[scalar-relativistic PBE0] isolated neutral B–Lu atom pair, lowest-lying state found, unrestricted orbitals (remark: unlike r2SCAN's): twice the total spin projection (2S_z) at 0.2 Å = 2, twice the total spin projection (2S_z) at 0.3 Å = 0.00
[HSE06 on r²SCAN geometries] cubic C (Fd-3m), Frank partial at the edge of an interstitial-type faulted loop, Burgers vector 1/3⟨111⟩, line along ⟨110⟩, fault plane (111), core structure: 5/7 ring, with every atom fourfold, dipole array with cores 13 Å apart (remark: not checked against measurements): E_core + Eel + ESF per unit length of dislocation = 3.919 eV/Å
[ωB97M-V//PBE0-D3(BJ)] gas-phase reaction Si(NEtMe)4 + HF → SiF(NEtMe)3 + HNEtMe (remark: not checked against measurements; the barrier from the reactants' complex may be much higher): ΔH^‡ at 298 K for one step, referenced to isolated reactants = 31.0 kJ mol⁻¹, one-step Gibbs free energy barrier at 298 K and 1 bar relative to the separated reactants = 80 kJ mol⁻¹, one-step Gibbs free energy barrier at 500 K and 1 bar relative to the separated reactants = 114 kJ mol⁻¹, one-step Gibbs free energy barrier at 700 K and 1 bar relative to the separated reactants = 147 kJ mol⁻¹
[r²SCAN on HSE06 geometries] α-quartz SiO2 (P3221), B on Si's site next to interstitial H, charge -1, spin 1/2, about C1 symmetry, nucleus: O with 1 B at 1.47 Å and 1 Si at 1.58 Å, 2.21 Å from the atom with the most spin (remark: this charge is never the stable one; in a test radical the isotropic part was over 25% off the all-electron value): Fermi contact hyperfine coupling a_iso of ¹⁷O = -23.6 MHz, ¹⁷O anisotropic HFCC A_aniso (A∥ = A_iso + 2A_aniso) = -8.12 MHz
[r²SCAN+rVV10] Si(100)-(2×1) surface with every surface dimer terminated by one H per atom, etch step (*Ge)(*Si)(*SiH)SiF + HF(g) → (*Ge)(*SiH)SiF2 + *SiH (HF breaking the Si-Si back bond; Ge in place of one of the site's Si neighbours), in-plane supercell area: 1.18 nm2: interatomic Si-F distance in the activated complex (bond made by the reaction) = 1.95 Å, interatomic Si-H distance in the activated complex (bond made by the reaction) = 1.91 Å, fluorine-hydrogen distance in the transition-state geometry, for the bond that breaks = 1.07 Å, Si–Si distance at the saddle point, bond broken by the reaction = 2.74 Å, lower bound on the imaginary-mode wavenumber of the transition state = 507 cm^-1
[HSE06] cubic GaAs, Re at the Ga position: max. stable charge state q = 1 e, lowest stable charge state = 0.00 e
[ωB97M-V//ωB97X-D3(BJ)] gaseous RhBr4, name: rhodium tetrabromide (remark: a ground state's spin is unsure): anion energy change on optimisation from the neutral molecule's geometry = -0.46 eV
[HSE06+rVV10 on r²SCAN+rVV10 geometries] one Na atom on a perfect GaS monolayer without a substrate (remark: the same calculation in r2SCAN+rVV10 missed its lab check): adsorption energy at the most stable site, relative to the isolated atom (positive = bound) = 0.81 eV, ETS − E_free atom for penetration through the sheet = 1.51 eV
[r²SCAN+rVV10] Ir single atom + V_S(top) in free-standing 1H-MoS2 monolayer, adatom arriving from the upper side, at its relaxed position, 80-atom periodic layer: HOMO energy relative to the vacuum level on the atom's side = -5.65 eV, LUMO energy relative to the vacuum level on the atom's side = -5.08 eV
[r²SCAN-D4//ωB97X-D3(BJ)] gaseous InMe(OiPr), name: isopropoxo(methyl)indium (remark: not checked against measurements): vertical IP = 7.22 eV, IE_ad = 6.42 eV, E(neutral) − E(anion) with both at the neutral equilibrium geometry = 1.17 eV, electron affinity E(optimized neutral) − E(optimized anion) = 1.66 eV, E(neutral) − E(anion) at the anion's equilibrium geometry = 1.98 eV
[PBEsol] orthorhombic Ca3Sn2O7 (Cmc21) (remark: this method missed its lab check): calculated electronic band gap = 2.79 eV
[ωB97M-V//r²SCAN+rVV10] adsorbed HF on the hydroxylated (001) surface of monoclinic HfO2, with 7.6 bridging OH groups per nm², coverage 0.95 per nm², reacted: split into F (on Hf) and H (on O), 1 F-H bond opened (remark: not checked against measurements; other products may be lower): E_ads for reactive adsorption from the gas phase (negative if exothermic) = -1.65 eV
[r2SCAN] tetragonal (P42/nmc) HfO2 with Ca on 3.12% of the cation sites and compensating vacancies on 1.56% of the O sites, clamped to the polar phase's (111) plane at -2% biaxial strain, in its own lowest orientation, one quasi-random Hf31CaO63 cell (remark: the same calculation in r2SCAN+rVV10 missed its lab check; the tetragonal cell is distorted, and is tetragonal only on average; functionals disagree widely): direction-averaged clamped-strain static permittivity = 38.7, static permittivity normal to the film at fixed strain, with its fourfold axis at about 55° to the film's normal = 50.2, lowest principal clamped static permittivity ε^S = 16.4, intermediate principal clamped static permittivity ε^S = 34.8, highest principal component of the static clamped-strain permittivity = 65.1
[ωB97M-V//ωB97X-D3(BJ)] gas-phase dissociation MoOCl(NEt2)⁻ → MoOCl⁻ + NEt2 (remark: not checked against measurements; a ground state's spin is unsure): energy of dissociation at 0 K = 3.22 eV
[r²SCAN on r²SCAN+rVV10 geometries] a free-standing (001) film of 6 cation layers cut from monoclinic (P21/c) ZrO2, with 1 × (O replaced by NH) on each face per 27 Å² cell (remark: not checked against measurements; sensitive to the arrangement of H): unsigned vacuum potential jump ΔV_vac between opposite faces = 0.00 eV
[r²SCAN+rVV10] antimony atom replacing tin in a free-standing SnO monolayer (remark: one charge is never the lowest in HSE06 (negative U); such values missed their lab check): charge-state transition level (+/0) referenced to the VBM = 2.17 eV, charge-state transition level (+/0) under the CBM = 1.25 eV, (+1/0) charge transition level relative to the vacuum level = -3.69 eV, charge-state transition level (0/−) referenced to the VBM = 2.35 eV, charge-state transition level (0/−) under the CBM = 1.06 eV, (0/-1) charge transition level relative to the vacuum level = -3.50 eV
[ωB97M-V//PBE0-D3(BJ)] gas-phase reaction PH2(SiMe3) → PH + SiHMe3 (remark: not checked against measurements): reaction enthalpy at 298 K = 249.3 kJ mol⁻¹, ΔG (298 K, 1 bar) = 209 kJ mol⁻¹, ΔG (500 K, 1 bar) = 181 kJ mol⁻¹, ΔG (700 K, 1 bar) = 154 kJ mol⁻¹
[PBEsol ΔSCF on HSE06 geometries] Si(001) with an overlayer of SiO2 (model 2), O atom (bonded to 2 Si at 1.62 to 1.64 Å with an angle of 139°; 3.2 Å from the defect's centre; 1.6 Å into the amorphous SiO2 from the interface) at a Si dangling bond (backed by three Si, a centre of the Pb family) (charge -1; 1.2 Å into the Si from the interface) in a stack (remark: atoms' shifts narrowly missed their lab check; one small model of the interface): O 1s chemical shift relative to the same atom in the absence of the defect = -0.67 eV, initial-state contribution to the O 1s core-level shift relative to the same atom without the defect = -0.61 eV, final-state contribution to the O 1s core-level shift relative to the same atom without the defect = -0.06 eV
[r²SCAN on r²SCAN+rVV10 geometries] Si44N62H26 model of a-SiN:H with 20% hydrogen content, reaction Si-N + HF → Si-F + H-N of one molecule with one Si-N bond, one 1.78 Å bond, chosen for its low-lying saddle point, between the attacked Si (bonded to 4 N) and the leaving N (bonded to 1 H and 2 Si, at 112° and 133° to the bond) (remark: the same calculation in r2SCAN+rVV10 missed its lab check on reaction energies; the glass is a bond-switching model; the attacked bond doesn't fully break): ΔrE relative to the infinitely separated molecule and glass, negative if exoergic = -0.56 eV
[HSE06 ΔSCF on r²SCAN+rVV10 geometries] hydroxylated w-ZnO(0001) with a bridging OH coverage of 5.6 nm⁻², S atom (in C2H5S; bonded to C, and to Zn of the surface; accepting an H bond from O) of reacted EtSH (split into C2H5S (on Zn) and H (on O)), 0.92 nm⁻² coverage (remark: not checked against measurements; the slab has an unscreened polarization field; other products may be lower): S 2p3/2 CLS (ref. S bonded to H and C in EtSH gas) = -4.18 eV
[r2SCAN] zinc blende Al0.67Sc0.33N with Zn on 12.5% of the cation sites and compensating vacancies on 4.17% of the N sites, stress-free, one quasi-random Al26Sc16Zn6N46 cell (remark: not checked against measurements): energy relative to the wurtzite phase = 105.3 meV per formula unit
[PBEsol + Boltzmann transport with a constant mean free path] orthorhombic LaRe2Si2 (Imma), structure optimized with r2SCAN, axes chosen so that c > b > a (remark: the same calculation in r2SCAN missed its lab check; a component's sign depends on the scattering that is assumed; so anisotropic that a polycrystal's value can lie far from the mean): low-field ordinary Hall constant at 295 K for a field applied along the a direction (positive if hole-like) = -1.65 ×10⁻¹⁰ m³/C, 295 K ordinary Hall coeff. (low field, B along b, − for electrons, + for holes) = 1.28 ×10⁻¹⁰ m³/C, 295 K low-field ordinary Hall coefficient (B along c, electrons negative, holes positive) = 0.245 ×10⁻¹⁰ m³/C, orientation-averaged normal Hall coefficient at 295 K (low field, negative for n-type conduction) = -0.042 ×10⁻¹⁰ m³/C
[PBEsol on HSE06 geometries] monoclinic InGaZnO4 (P2/m), defect pair of a Zn-on-Ga antisite defect and Sn at the In position, Ga and Zn ordered in rows, charge +1, spin 1/2, on the In site with 6 O at a mean 2.19 Å, about Cs symmetry, nucleus: O with 1 Ga at 1.94 Å and 2 Zn at 2.06 to 2.07 Å, with the most spin (remark: not a gapped ground state in this method): Fermi contact hyperfine coupling a_iso of ¹⁷O = -18.1 MHz, ¹⁷O anisotropic HFCC A_aniso (A∥ = A_iso + 2A_aniso) = -56.3 MHz, electric quadrupole interaction constant eQV_zz/h of O-17 = -3.58 MHz, net spin within the atom's Voronoi cell = 0.393 electrons
[one-shot HSE06 on r²SCAN+rVV10 orbitals and geometries] vacuum-separated Hf0.5Zr0.5O2 (101) slab containing 5 cation planes and constructed from the tetragonal structure (space group P42/nmc), indices based on a 3.6 × 3.6 × 5.2 Å unit cell, layered Hf/Zr ordering, bare surfaces (remark: not checked against measurements; the k-mesh can miss a band edge): bulk-referenced electron affinity (average of the two surfaces) = 2.31 eV